Formula  Space group  System  Theory  Result
GaAl4As5  R3m  temperature: 300  Boltzmann equation in r2SCAN  r2SCAN direction-averaged lattice thermal conductivity κ<sub>L</sub> at 300 K 48.4 W/m-K; 300 K lattice thermal conductivity (LTC) in the lowest-κ direction from r2SCAN Boltzmann transport calculations 33.16 W/m-K; anisotropy factor κ<sub>lat</sub>(max)/κ<sub>lat</sub>(min) at T = 300 K from the BTE with the r2SCAN meta-GGA 1.69; r2SCAN Boltzmann-equation mean phonon linewidth relative to frequency at 300 K 0.30 %; fractional contribution of intermode tunnelling to κ<sub>ph</sub> at T = 300 K from the phonon Boltzmann equation in r2SCAN 0.00 %
Sr3Cu4O8  P21/c  temperature: 300  Boltzmann equation in PET-OMat, on a structure that the potential relaxed and DFT didn't  mean relative phonon linewidth at 300 K (BTE, machine-learning potential) 3.94 %; ratio of coherences' conductivity κ<sub>C</sub> to total lattice thermal conductivity at 300 K (Boltzmann equation, machine-learned force field) 23.76 %; relative weight of the four-phonon channel in the scattering of phonons that carry heat, from MLIP-based Boltzmann transport at 300 K 14.1 %; phonon MFP at 50% of cumulative κ<sub>L</sub> at 300 K from the Boltzmann transport equation with an MLIP 7.9 nm